Calculated properties

## ordered Hf0.5Ti0.5Si(010) slab in No. 26, film 15.3 angstroms in thickness
DFT (PBEsol) results
avg. NN distance rNN: 2.502 Å
film thickness t from the outermost nuclear positions: 14.35 Å
minimum interatomic distance: 2.374 Å

## FeNi3(100) slab in No. 139, film 5.3 angstroms in thickness
DFT (PBE) results
avg. NN distance rNN: 2.461 Å
film thickness t from the outermost nuclear positions: 3.512 Å
minimum interatomic distance: 2.454 Å

## bcc niobium metal(110) slab, film 13.9 angstroms in thickness
DFT (PBEsol) results
avg. NN distance rNN: 2.776 Å
film thickness t from the outermost nuclear positions: 11.38 Å
minimum interatomic distance: 2.753 Å

## ordered Hg0.5Zn0.5Se0.5Te0.5(11-20) slab in No. 160, film 6.4 angstroms in thickness
DFT-LDA results
avg. NN distance rNN: 2.503 Å
film thickness t from the outermost nuclear positions: 4.981 Å
minimum interatomic distance: 2.390 Å

## WMo2, (010) film, about 9 Å thick ({110} on the underlying cubic axes), with Re for the outermost Mo
DFT (PBEsol) results
avg. NN distance rNN: 2.632 Å
thickness between the outermost atoms: 6.636 Å
distance from a substituent to the closest unsubstituted atom of the slab: 2.601 Å

## Cd2SSe in R3m, (11-20) surface, 4.3 Å film
DFT (PBE) results
avg. NN distance rNN: 2.520 Å
film thickness t from the outermost nuclear positions: 2.733 Å
minimum interatomic distance: 2.484 Å

## CoNi3B2 in Fmm2, (110) surface, 7.3 Å film
DFT (PBE) results
avg. NN distance rNN: 2.031 Å
film thickness t from the outermost nuclear positions: 6.420 Å
minimum interatomic distance: 1.968 Å

## CrB-type calcium monosilicide(001) slab, film 13.5 angstroms in thickness
DFT (PBEsol) results
avg. NN distance rNN: 2.727 Å
film thickness t from the outermost nuclear positions: 12.06 Å
minimum interatomic distance: 2.372 Å

## ZnSnCTe in R3m, (11-20) surface, 5.6 Å film
DFT (PBEsol) results
avg. NN distance rNN: 2.122 Å
film thickness t from the outermost nuclear positions: 4.569 Å
minimum interatomic distance: 1.372 Å

## AgScGe(10-10) slab in No. 189, film 3.9 angstroms in thickness
r2SCAN meta-GGA results
avg. NN distance rNN: 2.664 Å
film thickness t from the outermost nuclear positions: 3.136 Å
minimum interatomic distance: 2.588 Å

## wurtzite zinc telluride(10-10) slab in No. 186, film 3.7 angstroms in thickness
DFT (PBEsol) results
avg. NN distance rNN: 2.568 Å
film thickness t from the outermost nuclear positions: 1.906 Å
minimum interatomic distance: 2.568 Å

## ordered Mg0.25Cd0.75S0.5Te0.5(11-20) slab in No. 160, film 4.3 angstroms in thickness
DFT (PBEsol) results
avg. NN distance rNN: 2.542 Å
film thickness t from the outermost nuclear positions: 3.094 Å
minimum interatomic distance: 2.389 Å

## GaPSe4(100) slab in No. 82, film 6.0 angstroms in thickness
DFT (PBE) results
avg. NN distance rNN: 2.244 Å
film thickness t from the outermost nuclear positions: 5.815 Å
minimum interatomic distance: 2.089 Å

## ordered PtGe0.5Si0.5(010) slab in No. 11, film 3.6 angstroms in thickness
DFT (PBEsol) results
avg. NN distance rNN: 2.423 Å
film thickness t from the outermost nuclear positions: 3.002 Å
minimum interatomic distance: 2.386 Å

## hcp cadmium metal(0001) slab, film 7.9 angstroms in thickness
DFT (PBE) results
avg. NN distance rNN: 3.020 Å
film thickness t from the outermost nuclear positions: 5.640 Å
minimum interatomic distance: 3.020 Å

## ZrTiO4 in P21/m, (010) surface, 3.6 Å film
DFT (PBEsol) results
avg. NN distance rNN: 1.882 Å
film thickness t from the outermost nuclear positions: 2.327 Å
minimum interatomic distance: 1.809 Å